{"compound": "reaction HCl + GeH2(GeH3)2 → GeH2Cl(GeH3) + GeH4 in aqueous solution", "system": "undissociated molecules at 1 mol/L in pure water, no explicit solvent", "method": "DLPNO-CCSD(T)/CBS//B3LYP-D4 plus ωB97M-V/SMD solvation", "remark": "checked against only a few measurements", "Gibbs free energy of reaction at 25 °C [kJ mol⁻¹]": -39.1}
{"compound": "reaction HCl + SiH(SiH3)3 → SiHCl(SiH3)2 + SiH4 in aqueous solution", "system": "undissociated molecules at 1 mol/L in pure water, no explicit solvent", "method": "LC-ωPBE-D3(BJ)/SMD//B3LYP-D4", "remark": "checked against only a few measurements", "Gibbs free energy of reaction at 25 °C [kJ mol⁻¹]": -63.6}
{"compound": "reaction NH3 + Si(NH2)3(NHSiH3) → SiH3(NH2) + Si(NH2)4 in aqueous solution", "system": "undissociated molecules at 1 mol/L in pure water, no explicit solvent", "method": "DLPNO-CCSD(T)/CBS//B3LYP-D4 plus ωB97M-V/SMD solvation", "remark": "checked against only a few measurements", "Gibbs free energy of reaction at 25 °C [kJ mol⁻¹]": 12.3}
{"compound": "step [SiH2(OH)(BH3)]⁻ + H2O2 → [SiH2(OH)(OBH3)]⁻ + H2O in aqueous medium", "system": "undissociated molecules at 1 mol/L in pure water, no explicit solvent", "method": "r2SCAN-D4/SMD//B3LYP-D4", "remark": "checked against only a few measurements", "Gibbs free energy of reaction at 25 °C [kJ mol⁻¹]": -468.5}
{"compound": "aqueous reaction HF + H14OSi9 (SMILES O[Si]12[SiH2][SiH]3[SiH2][SiH]([SiH2][SiH]1[SiH2]3)[SiH2]2) → H15FOSi9 (SMILES O[Si]1(F)[SiH2][SiH]2[SiH2][SiH2][SiH2][SiH]([SiH2]2)[SiH2]1)", "system": "undissociated molecules at 1 mol/L in pure water, no explicit solvent", "method": "PBE0-D3(BJ)/SMD//B3LYP-D4", "remark": "checked against only a few measurements; the continuum hydrates HF too weakly", "Gibbs free energy of reaction at 25 °C [kJ mol⁻¹]": -84.9}
{"compound": "the aqueous reaction HF + SiH2(SiH3)2 → SiH2F(SiH3) + SiH4", "system": "undissociated molecules at 1 mol/L in pure water, no explicit solvent", "method": "r2SCAN-D4/SMD//B3LYP-D4", "remark": "checked against only a few measurements; the continuum hydrates HF too weakly", "Gibbs free energy of reaction at 25 °C [kJ mol⁻¹]": -97.3}
{"compound": "reaction H2O2 + SiH(OH)(AsH2)(SiH3) → H2O + Si(OH)2(AsH2)(SiH3) in aqueous solution", "system": "undissociated molecules at 1 mol/L in pure water, no explicit solvent", "method": "ωB97M-V/SMD//B3LYP-D4", "remark": "checked against only a few measurements", "Gibbs free energy of reaction at 25 °C [kJ mol⁻¹]": -436.1, "electronic energy difference ΔEel (products minus reactants) [kJ mol⁻¹]": -453.3}
{"compound": "reaction H2O + In(OH)2(SbH2)(H2O) → In(OH)3(H2O) + SbH3 in aqueous solution", "system": "undissociated molecules at 1 mol/L in pure water, no explicit solvent", "method": "ωB97M-V/SMD//B3LYP-D4", "remark": "checked against only a few measurements", "Gibbs free energy of reaction at 25 °C [kJ mol⁻¹]": 53.5, "electronic energy difference ΔEel (products minus reactants) [kJ mol⁻¹]": 76.3}
{"compound": "Si(CH3)2(OSiH3)2 + H3PO4 → Si(CH3)2(OSiH3)(OP(O)(OH)2) + SiH3(OH) in water", "system": "undissociated molecules at 1 mol/L in pure water, no explicit solvent", "method": "PBE0-D3(BJ)/SMD//B3LYP-D4", "remark": "checked against only a few measurements", "Gibbs free energy of reaction at 25 °C [kJ mol⁻¹]": 5.4}
{"compound": "reaction HBr + Al(OH)2(NHAl(OH)2(H2O))(H2O) → Al(OH)2(NH2)(H2O) + AlBr(OH)2(H2O) in water", "system": "undissociated molecules at 1 mol/L in pure water, no explicit solvent", "method": "ωB97M-V/C-PCM//B3LYP-D4", "remark": "checked against only a few measurements", "Gibbs free energy of reaction at 25 °C [kJ mol⁻¹]": -63.2}
{"compound": "reaction H2O2 + Hf(OH)3(NH2) → NH3 + Hf(OH)3(OOH) in aqueous solution", "system": "undissociated molecules at 1 mol/L in pure water, no explicit solvent", "method": "PBE0-D3(BJ)/SMD//B3LYP-D4", "remark": "checked against only a few measurements", "Gibbs free energy of reaction at 25 °C [kJ mol⁻¹]": -73.4}
{"compound": "reaction of SiF3(CH(SiH3)2) with HF in water to yield SiF4 and SiH3(CH2SiH3)", "system": "undissociated molecules at 1 mol/L in pure water, no explicit solvent", "method": "ωB97M-V/SMD//B3LYP-D4", "remark": "checked against only a few measurements; the continuum hydrates HF too weakly", "Gibbs free energy of reaction at 25 °C [kJ mol⁻¹]": -94.7, "electronic energy difference ΔEel (products minus reactants) [kJ mol⁻¹]": -87.6}
{"compound": "reaction Br2 + SiH2(SiH3)2 → HBr + SiHBr(SiH3)2 in aqueous solution", "system": "undissociated molecules at 1 mol/L in pure water, no explicit solvent", "method": "LC-ωPBE-D3(BJ)/SMD//B3LYP-D4", "remark": "checked against only a few measurements", "Gibbs free energy of reaction at 25 °C [kJ mol⁻¹]": -198.3}
{"compound": "reaction HF + SiH2(OH)(SiH3) → SiH2F(OH) + SiH4 in aqueous solution", "system": "undissociated molecules at 1 mol/L in pure water, no explicit solvent", "method": "r2SCAN-D4/SMD//B3LYP-D4", "remark": "checked against only a few measurements; the continuum hydrates HF too weakly", "Gibbs free energy of reaction at 25 °C [kJ mol⁻¹]": -148.1}
{"compound": "reaction HF + Y(OH)2(OHf(OH)3)(H2O) → HfF(OH)3 + Y(OH)3(H2O) in water", "system": "undissociated molecules at 1 mol/L in pure water, no explicit solvent", "method": "DLPNO-CCSD(T)/CBS//B3LYP-D4 plus ωB97M-V/SMD solvation", "remark": "checked against only a few measurements; the continuum hydrates HF too weakly", "Gibbs free energy of reaction at 25 °C [kJ mol⁻¹]": -34.5}
{"compound": "CH3COOH + Si(NH2)4 → Si(NH2)3(OC(O)(CH3)) + NH3 in water", "system": "undissociated molecules at 1 mol/L in pure water, no explicit solvent", "method": "DLPNO-CCSD(T)/CBS//B3LYP-D4 plus ωB97M-V/SMD solvation", "remark": "checked against only a few measurements", "Gibbs free energy of reaction at 25 °C [kJ mol⁻¹]": -36.7}
{"compound": "reaction H2O + Ge(OH)2(SiH3)2 → Ge(OH)3(SiH3) + SiH4 in aqueous solution", "system": "undissociated molecules at 1 mol/L in pure water, no explicit solvent", "method": "PBE0-D3(BJ)/SMD//B3LYP-D4", "remark": "checked against only a few measurements", "Gibbs free energy of reaction at 25 °C [kJ mol⁻¹]": -27.2}
{"compound": "aqueous reaction CH3C(O)OOH + H14Si9 (SMILES [SiH2]1[SiH]2[SiH2][SiH]3[SiH2][SiH]1[SiH2][SiH]3[SiH2]2) → CH3COOH + H14OSi9 (SMILES O1[SiH2][SiH]2[SiH2][SiH]3[SiH2][SiH]1[SiH]([SiH2]2)[SiH2]3)", "system": "undissociated molecules at 1 mol/L in pure water, no explicit solvent", "method": "ωB97M-V/SMD//B3LYP-D4", "remark": "checked against only a few measurements", "Gibbs free energy of reaction at 25 °C [kJ mol⁻¹]": -475.4, "electronic energy difference ΔEel (products minus reactants) [kJ mol⁻¹]": -483.0}
{"compound": "the aqueous reaction CH3C(O)OOH + GeH(SiH3)3 → CH3COOH + Ge(OH)(SiH3)3", "system": "undissociated molecules at 1 mol/L in pure water, no explicit solvent", "method": "PBE0-D3(BJ)/SMD//B3LYP-D4", "remark": "checked against only a few measurements", "Gibbs free energy of reaction at 25 °C [kJ mol⁻¹]": -336.9}
{"compound": "reaction of Ti(OH)3(OTiF(OH)2) with HCl in water to yield TiFCl(OH)2 and Ti(OH)4", "system": "undissociated molecules at 1 mol/L in pure water, no explicit solvent", "method": "PBE0-D3(BJ)/SMD//B3LYP-D4", "remark": "checked against only a few measurements", "Gibbs free energy of reaction at 25 °C [kJ mol⁻¹]": -18.0}
{"compound": "the aqueous reaction HOOCCOOH + Sn(OH)3(OSn(OH)3) → Sn(OH)3(OC(O)(C(O)(OH))) + Sn(OH)4", "system": "undissociated molecules at 1 mol/L in pure water, no explicit solvent", "method": "ωB97M-V/C-PCM//B3LYP-D4", "remark": "checked against only a few measurements", "Gibbs free energy of reaction at 25 °C [kJ mol⁻¹]": -12.0}
{"compound": "the aqueous reaction HCl + In(OH)2(AsH2)(H2O) → AsH3 + InCl(OH)2(H2O)", "system": "undissociated molecules at 1 mol/L in pure water, no explicit solvent", "method": "ωB97M-V/SMD//B3LYP-D4", "remark": "checked against only a few measurements", "Gibbs free energy of reaction at 25 °C [kJ mol⁻¹]": -49.6, "electronic energy difference ΔEel (products minus reactants) [kJ mol⁻¹]": -44.4}
{"compound": "aqueous reaction HF + H14F2Si10 (SMILES F[Si]1(F)[SiH]2[SiH2][SiH]3[SiH2][SiH]([SiH2]2)[SiH2][SiH]1[SiH2]3) → H15F3Si10 (SMILES F[Si](F)(F)[SiH]1[SiH2][SiH]2[SiH2][SiH2][SiH2][SiH]([SiH2]2)[SiH2]1)", "system": "undissociated molecules at 1 mol/L in pure water, no explicit solvent", "method": "ωB97M-V/SMD//B3LYP-D4", "remark": "checked against only a few measurements; the continuum hydrates HF too weakly", "Gibbs free energy of reaction at 25 °C [kJ mol⁻¹]": -110.4, "electronic energy difference ΔEel (products minus reactants) [kJ mol⁻¹]": -141.5}
{"compound": "the aqueous reaction HCl + SiF(NH2)2(NHSiH3) → SiH3(NH2) + SiFCl(NH2)2", "system": "undissociated molecules at 1 mol/L in pure water, no explicit solvent", "method": "LC-ωPBE-D3(BJ)/SMD//B3LYP-D4", "remark": "checked against only a few measurements", "Gibbs free energy of reaction at 25 °C [kJ mol⁻¹]": -30.8}
{"compound": "reaction HCl + Ga(OH)2(SbH2)(H2O) → GaCl(OH)2(H2O) + SbH3 in aqueous solution", "system": "undissociated molecules at 1 mol/L in pure water, no explicit solvent", "method": "DLPNO-CCSD(T)/CBS//B3LYP-D4 plus ωB97M-V/SMD solvation", "remark": "checked against only a few measurements", "Gibbs free energy of reaction at 25 °C [kJ mol⁻¹]": -60.7}
{"compound": "reaction of B(OH)2(OB(OH)2) with HF in water to yield BF(OH)2 and B(OH)3", "system": "undissociated molecules at 1 mol/L in pure water, no explicit solvent", "method": "ωB97M-V/SMD//B3LYP-D4", "remark": "ωB97M-V favors borates' fluorination far too much, to judge by measurements; the continuum hydrates HF too weakly", "Gibbs free energy of reaction at 25 °C [kJ mol⁻¹]": -32.9, "electronic energy difference ΔEel (products minus reactants) [kJ mol⁻¹]": -25.6}
{"compound": "aqueous reaction HF + H6F2O4Si4 (SMILES F[Si]1(F)O[SiH2]O[SiH2]O[SiH2]O1) → SiF3(OSiH2OSiH2OSiH2OH)", "system": "undissociated molecules at 1 mol/L in pure water, no explicit solvent", "method": "ωB97M-V/SMD//B3LYP-D4", "remark": "checked against only a few measurements; the continuum hydrates HF too weakly", "Gibbs free energy of reaction at 25 °C [kJ mol⁻¹]": 8.8, "electronic energy difference ΔEel (products minus reactants) [kJ mol⁻¹]": -31.6}
{"compound": "the aqueous reaction H2O2 + GeF3(SiH3) → H2O + GeF3(OSiH3)", "system": "undissociated molecules at 1 mol/L in pure water, no explicit solvent", "method": "PBE0-D3(BJ)/SMD//B3LYP-D4", "remark": "checked against only a few measurements", "Gibbs free energy of reaction at 25 °C [kJ mol⁻¹]": -384.4}
{"compound": "reaction NH2OH + Si(OH)3(NH2) → NH3 + Si(OH)3(ONH2) in aqueous solution", "system": "undissociated molecules at 1 mol/L in pure water, no explicit solvent", "method": "ωB97M-V/C-PCM//B3LYP-D4", "remark": "checked against only a few measurements", "Gibbs free energy of reaction at 25 °C [kJ mol⁻¹]": -33.1}
{"compound": "aqueous reaction HF + [B(OH)3(OSiH3)]⁻ → [BF(OH)3]⁻ + SiH3(OH)", "system": "undissociated molecules at 1 mol/L in pure water, no explicit solvent", "method": "ωB97M-V/SMD//B3LYP-D4", "remark": "ωB97M-V favors borates' fluorination far too much, to judge by measurements; the continuum hydrates HF too weakly; continuum solvation is poor at so high a charge", "Gibbs free energy of reaction at 25 °C [kJ mol⁻¹]": -49.6, "electronic energy difference ΔEel (products minus reactants) [kJ mol⁻¹]": -43.1}
{"compound": "aqueous reaction CH3COOH + Si(OH)3(OB(OH)2) → B(OH)2(OC(O)(CH3)) + Si(OH)4", "system": "undissociated molecules at 1 mol/L in pure water, no explicit solvent", "method": "DLPNO-CCSD(T)/CBS//B3LYP-D4 plus ωB97M-V/SMD solvation", "remark": "checked against only a few measurements", "Gibbs free energy of reaction at 25 °C [kJ mol⁻¹]": 19.2}
{"compound": "aqueous reaction H2SO4 + Al(OH)2(NHAl(OH)2(H2O))(H2O) → S(O)2(OH)(OAl(OH)2(H2O)) + Al(OH)2(NH2)(H2O)", "system": "undissociated molecules at 1 mol/L in pure water, no explicit solvent", "method": "ωB97M-V/SMD//B3LYP-D4", "remark": "checked against only a few measurements", "Gibbs free energy of reaction at 25 °C [kJ mol⁻¹]": -90.0, "electronic energy difference ΔEel (products minus reactants) [kJ mol⁻¹]": -88.3}